Calculated properties

Formula  Space group  System  Functional  Result  observed
LiFePO4 (LFP)  I-4  AFM stacking of FM (101) layers  GGA-PBEsol  ρ 3.139 g/cm^3; average nearest-neighbor distance 1.675 Å  LiFePO4 (triphylite, Pnma): density 3.6 g/cm³
Y4Bi2NbSbS14  C2/m  -  GGA-PBE  ρ 4.399 g/cm^3; average nearest-neighbor distance 2.596 Å; a 15.89 Å; lattice parameter b 8.953 Å; c-axis lattice parameter 9.336 Å; ∠(a, c) of the conventional cell 125.2 deg  -